P at a subsurface interstitial site of Ru(10-11), areal phosphorus concentration 1.5 nm⁻², lowest-energy configuration with the atom 2.15–4.3 Å below the surface by rev-vdW-DF2 (remark: metastable, as a structure with a displaced host atom lies over 1 eV lower) -> height h of P above the top atoms of the bare surface -3.06 Å, d_min(P–Ru) 2.16 Å, AIM atomic charge q_P 0.17 e
Si-terminated TaSi2(10-12) with subsurface interstitial P, P in its lowest-energy position at depths up to 2.15 Å, 1.0 atoms nm⁻² by rev-vdW-DF2 (remark: a host atom moved far off its site; metastable, as a structure with a displaced host atom lies over 1 eV lower) -> height h of P above the top atoms of the bare surface -2.25 Å, d_min(P–Si) 2.25 Å, d_min(P–Ta) 2.32 Å, AIM atomic charge q_P -1.36 e
subsurface interstitial P under the stepped Ir(211) surface, 1.4 P atoms/nm², most stable site up to 2.15 Å deep by rev-vdW-DF2 (remark: a host atom moved far off its site; metastable, as a structure with a displaced host atom lies lower) -> height h of P above the top atoms of the bare surface -1.41 Å, d_min(P–Ir) 2.22 Å, AIM atomic charge q_P 0.52 e